Simulation summary

crystal  space group  system  functional  remark  isotropic ²⁷Al HFCC [MHz]  b(²⁷Al) = (A∥ − A_iso)/2 [MHz]
wurtzite aluminum nitride  P63mc  Hf dopant on an Al site next to a Ca dopant on an Al site (HfAl–CaAl), charge +1, spin 1/2, about C1 symmetry, nucleus: Al with 4 N at 1.85 to 1.90 Å, 1.9 Å from the atom with the most spin, the higher in isotropic coupling's size of 2 such  DFT-HSE06  the isotropic part lacks core polarization  -28.5  0.85
α-aluminum oxide  R-3c  Si dopant on an Al site next to a Hf dopant on an Al site (SiAl–HfAl), charge +1, spin 1/2, about C3 symmetry, nucleus: Al with 6 O at 1.83 to 2.05 Å, 3.37 Å from the atom with the most spin, mean of 3 alike  DD-PBE0 on HSE06 geometries  this charge is never the stable one; the isotropic part lacks core polarization  3.55  0.50
h-BN  P63/mmc  Al on B's site next to Be on B's site, at the measured lattice, charge +1, spin 1, about C1 symmetry, nucleus: Al with 4 N at 1.77 to 2.01 Å, part of the defect, 1.79 Å from the atom with the most spin  PBEsol on HSE06 geometries  the isotropic part lacks core polarization  -18.0  1.71
cubic Y2O3  Ia-3  Al on Y's site next to Ca on Y's site, charge 0, spin 1/2, on the Y site with 6 O at a mean 2.28 Å and the Y site with 6 O at a mean 2.28 Å, about C1 symmetry, nucleus: Al with 4 O at 1.83 to 1.88 Å, part of the defect, 2.86 Å from the atom with the most spin  DFT-HSE06  a lower, rearranged state exists; the isotropic part lacks core polarization  -6.45  0.37